DFT results

Compound; System; Theory; Remark; G(top) − G(bottom) at 25 °C for the two points that set the ωB97M-V barrier [kJ/mol]
reaction in which aqueous acid, as H3O⁺, hydrolyzes the Hf–N bond of a Hf(OH)3-NHHf(OH)3 cluster mimicking an oxidized hafnium nitride surface; 3 further explicit waters, etchant at 1 mol/L, hydrolysis; B3LYP-D4/C-PCM; "this method missed its lab check; the vibrations don't confirm a saddle; the metal has fewer neighbors than in many solids, so may react far more easily than its film; the metal may hold too few waters; ωB97M-V's barriers on metals are below measured ones; forms with a further bridge, which can be much lower, were left out"; 44.4
Ge(OH)2F-GeH3 + CH3COOOH reaction (aqueous Ge-Ge oxidation, cluster model of Ge); 3 further explicit waters, etchant at 1 mol/L, multistep oxidation; B3LYP-D4/C-PCM; "this method missed its lab check; ωB97M-V's barriers for Ge and SiGe are far above those from measured etch rates"; 91.1
reaction of OH⁻ with SiF3-CH2F in water that breaks the Si-C bond (cluster model of an as-made or post-plasma low-k film); 3 further explicit waters, etchant at 1 mol/L, associative path; B3LYP-D4/C-PCM; this method missed its lab check; 147.6
Si–Si bond cleavage in the SiGe cluster model SiF3-Si(SiH3)(GeH3)2 by OH⁻ in aqueous solution; 3 further explicit waters, etchant at 1 mol/L, associative path; B3LYP-D4/C-PCM; this method missed its lab check; 48.7